We ran r2SCAN+rVV10 on Hf3Te2 (I4/mmm) and found that its bulk modulus B is 56 GPa. When scandium iridium silicide (ScIrSi) (Pnma, no. 62) is calculated with r2SCAN meta-GGA, the bulk modulus B is 181 GPa. When α-LiBO2 (non-spin-polarized) is calculated with r2SCAN+rVV10, the bulk modulus B is 68 GPa. When rubidium sodium manganese fluoride (Rb2NaMn3F12) (P-1, no. 2) is calculated with r2SCAN+U, the bulk modulus B is 35 GPa. We ran r2SCAN+rVV10 on Ag2InGaTe4 (I-4) and found that its bulk modulus B is 47 GPa. When V2SiB2 (Cmmm, no. 65) is calculated with r2SCAN meta-GGA, the bulk modulus B is 237 GPa. When intermetallic LuTl (Pm-3m, no. 221) is calculated with r2SCAN meta-GGA, the bulk modulus B is 63 GPa. We ran r2SCAN meta-GGA on strontium titanium nitride (SrTiN2) (P4/nmm, no. 129) and found that its bulk modulus B is 131 GPa. When manganese beryllium phosphide (MnBe4P) (F-43m, no. 216) is calculated with r2SCAN meta-GGA, the bulk modulus B is 153 GPa. We ran r2SCAN meta-GGA on intermetallic VMoRe2 (Fm-3m, no. 225) and found that its bulk modulus B is 308 GPa. When CoPS (P2_1/c, no. 14) is calculated with r2SCAN meta-GGA, the bulk modulus B is 160 GPa. When ordered Hf0.5Zr0.5OF2 (C2, no. 5) is calculated with r2SCAN meta-GGA, the bulk modulus B is 139 GPa. We ran r2SCAN meta-GGA on intermetallic Y2Au5In (R-3m, no. 166) and found that its bulk modulus B is 106 GPa. When mercury rhenium oxide (Hg3ReO6) (P-1, no. 2) is calculated with r2SCAN+rVV10, the bulk modulus B is 34 GPa. When Th4CN3 (Pm-3m, no. 221) is calculated with r2SCAN meta-GGA, the bulk modulus B is 177 GPa. When W2B (I4/mcm) is calculated with DFT (PBE), the bulk modulus B is 330 GPa. When potassium iron phosphide (KFeP) (P4/nmm, no. 129) (non-spin-polarized) is calculated with r2SCAN meta-GGA, the bulk modulus B is 20 GPa. We ran r2SCAN meta-GGA on chromium aluminum silicide (CrAlSi) (P4/nmm, no. 129) and found that its bulk modulus B is 165 GPa. When YRh3In2 (P-3m1) (no spin) is calculated with r2SCAN meta-GGA, the bulk modulus B is 150 GPa. When intermetallic LaPd2Sn2 (P4/nmm, no. 129) is calculated with r2SCAN meta-GGA, the bulk modulus B is 100 GPa. When Pr2O2Te (I4/mmm, no. 139) is calculated with r2SCAN+rVV10, the bulk modulus B is 79 GPa. We ran r2SCAN meta-GGA on Cu2PO4 (I-42m) and found that its bulk modulus B is 85 GPa. When intermetallic LiGa (Fd-3m, no. 227) is calculated with r2SCAN meta-GGA, the bulk modulus B is 51 GPa. When CrGeO3(OH) (Pm, no. 6) is calculated with r2SCAN meta-GGA, the bulk modulus B is 185 GPa. When europium nickel boride (EuNi4B) (P6/mmm, no. 191) is calculated with r2SCAN meta-GGA, the bulk modulus B is 151 GPa. When lithium gallium germanide (LiGaGe) (P6_3mc, no. 186) is calculated with r2SCAN meta-GGA, the bulk modulus B is 61 GPa. We ran r2SCAN meta-GGA on LaGdPt (Pnma) and found that its bulk modulus B is 63 GPa. We ran r2SCAN meta-GGA on L12 MnZn3 and found that its bulk modulus B is 96 GPa. When L12 YAl3 is calculated with r2SCAN meta-GGA, the bulk modulus B is 82 GPa. When potassium cadmium phosphide (KCdP) (P4/nmm, no. 129) is calculated with r2SCAN+rVV10, the bulk modulus B is 36 GPa. When TiNiSi-type LaPtSn (Pnma) is calculated with r2SCAN+rVV10, the bulk modulus B is 104 GPa. We ran r2SCAN meta-GGA on NbMo2B6 (P6/mmm) and found that its bulk modulus B is 307 GPa.